DFT results

CaCoTe2O6 (No. 14)
functional: r2SCAN+U
net spin moment: 0.0 μB/atom

FeCuF6 (No. 148)
functional: DFT-HSE06
net spin moment: 0.4 μB/atom

cassiterite (tin(IV) oxide)
functional: an optimally tuned hybrid (PBE-based, with a spin-orbit correction)
calculated direct–fundamental bandgap difference (optimally tuned hybrid functional): 0.00 eV

dipotassium dicarbonate (K2C2O5) (No. 5)
functional: DFT-HSE06
calculated smallest valence-to-conduction band separation at the same k-point: 7.10 eV

Mn3MgTe4 (No. 51)
functional: r2SCAN+rVV10
maximal altermagnetic spin-splitting energy: 0.69 eV
mean altermagnetic spin-splitting energy ⟨ΔE⟩: 0.125 eV
energy of the lowest non-altermagnetic order relative to the lowest altermagnetic order: 5.7 meV per magnetic atom

Os2TaSc (No. 225)
functional: DFT-PBE
net spin moment: 0.0 μB/atom

BiCaLi (No. 189)
functional: a calculation of effective masses (r2SCAN on HSE06's structure, without spin-orbit coupling)
minimum eigenvalue of the hole effective-mass tensor: 0.30 mₑ
hole effective mass in the heaviest direction: 0.63 mₑ
hole DOS mass: 0.59 mₑ
energy separation between the highest and second-highest valence bands at the VBM k-point: 0.04 eV
closest approach in energy of the top valence band to the next lower band around the VBM: 0.00 eV

TiPtAl (P63/mmc), no spin
functional: DFT-r2SCAN
bulk elastic modulus: 175 GPa